We ran DFT-r2SCAN on MnP-type NiSi in Pnma and found that its shear elastic modulus is 92 GPa and its E-modulus is 236 GPa. Experiment gives NiSi (Pnma) a Young's modulus of 132 GPa (average for polycrystalline thin film).
We ran DFT-r2SCAN on ordered Rb₀.₂₅K₀.₇₅Cu₃Se₂ in No. 164 and found that its ε∞ (r2SCAN) is 5.58.
When the (001) surface of Mg2TaBO6 in Pnma is calculated with DFT-r2SCAN, the surface energy γ is 1.3 J m⁻².
When CaAl₃BO₇ in No. 2 is calculated with DFT-HSE06, the calculated minimum vertical gap between the valence and conduction bands is 6.51 eV, the mass per unit volume is 2.96 g/cm^3 and the energy relative to the most stable decomposition products is 55 meV per atom.
We ran DFT-r2SCAN on neutral V_Mg in magnesium cadmium arsenide (Mg₂CdAs₂) in No. 186 (Mg-rich) and found that its formation energy is 1.4 eV.
We ran HSE06, as a correction to r²SCAN+rVV10 on the (201) surface of Bi2Mo5O18 in C2 and found that its ionisation energy calculated with HSE06 is 8.61 eV and its HSE06 electron affinity of the most stable surface is 5.25 eV.
When GdAg₂₄InAl₆F₄₈ in No. 1 is calculated with DFT-r2SCAN, the mass per unit volume is 6.16 g/cm^3, the energy relative to the most stable decomposition products is 13 meV per atom and the cohesive energy is 3.96 eV/atom.
When nickel copper aluminum germanide (Ni₇Cu₆AlGe₂) in No. 47 is calculated with DFT-r2SCAN, the mass per unit volume is 8.85 g/cm^3, the energy relative to the most stable decomposition products is 32 meV per atom, the cohesive energy is 4.38 eV/atom and the total DOS at the Fermi energy is 0.31 per eV per atom.